{"compound": "interstitial O near the interface of amorphous HfO2 on amorphous In3GaZn2O8", "system": "1.8 Å into the amorphous In3GaZn2O8 from interface 1, bonded to 1 Hf + 1 O at charge +2, bonded to 1 Hf + 2 Zn at charge -2", "method": "r²SCAN", "remark": "one site in one model; one charge is only metastable; the glass itself may hold the carrier; its depth differs with its charge; the same calculation in HSE06 missed its lab check", "E(+2/+1) − E_V, with E_V of amorphous In3GaZn2O8 [eV]": -0.23, "E(+2/0) − E_V, with E_V of amorphous In3GaZn2O8 [eV]": -0.27, "E(+1/0) − E_V, with E_V of amorphous In3GaZn2O8 [eV]": -0.30}
{"compound": "substitutional aluminum (Al_In) with additional hydrogen near the a-Al2O3/a-In3GaZn2O8 heterointerface", "system": "in the amorphous Al2O3, 0.1 Å away from interface 1", "method": "HSE06", "remark": "one site in one model; a metastable level; its depth differs with its charge; this method missed its lab check", "E(+3/+2) − E_V, with E_V of amorphous In3GaZn2O8 [eV]": 1.09}